At the MS2 level, a Se substitutional on N (Se_N) (site 1 of 2) in phenacite-type Ge₃N₄ (sublattice concentration 1/16) shows a theoretical largest eigenvalue gap in the neighborhood of the Fermi level of 1.783 eV and a theoretical energy gap between occupied and unoccupied states of 0.000 eV. At the DFT-HSE06 level, a neutral K-site vacancy (V_K) in NbTaK₂O₆ (space group No. 123) (40-site supercell) shows a theoretical largest eigenvalue gap in the neighborhood of the Fermi level of 3.125 eV, a theoretical energy gap between occupied and unoccupied states of 0.000 eV and a max. atomic spin moment m_s of 0.060 μB. As measured, undoped KTa0.5Nb0.5O3 (alloy) has a band gap of 3.6 eV. According to DFT-PBEsol, a neutral O vacancy in ZnCr2O4 (space group Fd-3m) (28-atom cell) (remark: not the ground state) has a theoretical largest eigenvalue gap in the neighborhood of the Fermi level of 0.723 eV and a theoretical energy gap between occupied and unoccupied states of 0.723 eV. According to r2SCAN+rVV10, a F substitutional on O (F_O) in pyrite-type HAlO₂ (sublattice concentration 1/16) has a theoretical largest eigenvalue gap in the neighborhood of the Fermi level of 4.100 eV and a theoretical energy gap between occupied and unoccupied states of 0.705 eV. At the rev-vdW-DF2 level, a neutral S-site vacancy (V_S) in paraelectric SbSI (24-site supercell) shows a theoretical largest eigenvalue gap in the neighborhood of the Fermi level of 1.389 eV and a theoretical energy gap between occupied and unoccupied states of 1.389 eV. Experimentally, undoped SbSI (paraelectric, Pnma) has an optical gap of 1.95 eV (300 K, optical absorption edge). At the DFT-PBEsol level, a neutral Mg vacancy (next to 2 Se and 2 Te) in Mg3SeTe2 (space group I-4m2) (30-atom cell) shows a theoretical largest eigenvalue gap in the neighborhood of the Fermi level of 0.955 eV and a theoretical energy gap between occupied and unoccupied states of 0.809 eV. According to AM05, CoMnF₄ (space group No. 35) has a theoretical largest eigenvalue gap in the neighborhood of the Fermi level of 0.830 eV and a theoretical energy gap between occupied and unoccupied states of 0.180 eV. At the DFT-r2SCAN level, a neutral Sb-on-As antisite (Sb_As) in B₂AlAsSb₂ (space group No. 156) (24-site supercell) shows a theoretical largest eigenvalue gap in the neighborhood of the Fermi level of 0.540 eV and a theoretical energy gap between occupied and unoccupied states of 0.540 eV.